DFT results

Li2TeO4 (space group C2/m), temperature: 300 | Boltzmann equation in PBEsol | mean lattice thermal conductivity at 300 K by the Boltzmann equation in PBEsol: 29.36 W/(m K)